SbNbS4 [P-6m2, #187] by PBE+rVV10L -> formation enthalpy -0.49 eV/atom
InLiO [P4/mmm, #123], with -1.5% equibiaxial strain parallel to (001) in the ordered crystal's frame by WC -> DOS within ~0.4 eV of EF 0.165 states/eV per atom
FeTi2S4 [C2/m, #12], (001)-oriented surface, film 15.2 angstroms in thickness by DFT (PBE) (remark: doubtful: it includes the strain energy of another functional's geometry) -> surface energy σ 1.52 J m-2
Zn2ScGa3O8 [R-3m] by DFT (PBE) -> vL (polycrystal) 6.854 km s⁻¹, shear sound speed (polycrystalline) 3.641 km s⁻¹, θD from elastic constants 542.5 K
Li4PdCdIn2 [R3m, #160], neutral v_Cd center, 32 atoms per supercell, pure elements as reference by DFT (PBE) -> formation enthalpy 0.94 eV
NaSb [P2_1/c, #14], neutral v_Sb center (site 2 of 2), 32-atom supercell, Sb-rich conditions by DFT (PBEsol) -> formation enthalpy 0.95 eV
YNbO4 [P2/c], (001) surface, 10.5 Å film by DFT (PBEsol) -> surface energy σ 1.02 J m-2
Sc2In [P6_3/mmc, #194], (11-20)-oriented surface, film 10.0 angstroms in thickness by DFT (PBEsol) -> average nearest-neighbor distance 2.963 Å, film thickness (nucleus to nucleus) 7.776 Å, minimum interatomic distance 2.857 Å
CsCaBr3 [P6_3/mmc, #194], neutral v_Br center, periodic cell with 30 atoms by r2SCAN meta-GGA -> mean outward relaxation of the nearest neighbours around the defect -0.089 Å, greatest distance moved by any host atom 0.298 Å
ordered CdTe0.25S0.75 [P-43m, #215], As_S center, site fraction 1/12 by r2SCAN meta-GGA -> a-axis length 6.062 Å, ⟨d⟩ from the doped site to its 4 NNs 2.605 Å, volume change per atom 0.541 %
ordered In0.4Ga0.4Al0.2Sb [R3m, #160], (11-20)-oriented surface, film 4.5 angstroms in thickness by HSE06 hybrid DFT -> calculated Eg^dir 1.901 eV
RuNbO4 [Cmmm, #65] by r2SCAN meta-GGA -> DOS within ~0.4 eV of EF 0.484 states/eV per atom, spin polarization P close to the Fermi level -61.98 %, largest local magnetic moment (spin contribution) 0.847 μB
wurtzite CdS, Zn_Cd center, site fraction 1/18 by DFT (PBEsol) -> a-axis length 4.099 Å, c-axis lattice parameter 6.676 Å, ⟨d⟩ from the doped site to its 4 NNs 2.351 Å, volume change per atom -1.332 %
LaYTaNbO8 [C2, #5] by DFT (PBE) -> formation enthalpy -3.26 eV/atom
α-CsPbI3 [Pm-3m, #221] by r2SCAN meta-GGA -> D_calc 4.703 g/cm3, average nearest-neighbor distance 3.431 Å, Pb–neighbour distance averaged over the 6 closest atoms 3.169 Å
Ti2CN [P4/mmm, #123] by DFT-LDA -> cell volume per atom 9.3 Å^3/atom